Q: What does PET-OMat-S (machine-learned potential) give for Mg1 O6 Sr2 U1 (Fm-3m, #225)?
A: The speed of sound (longitudinal, polycrystalline) is 5.444 km/s, the polycrystalline transverse sound velocity is 2.985 km/s and the Debye temperature ΘD from the average sound velocity is 408.4 K.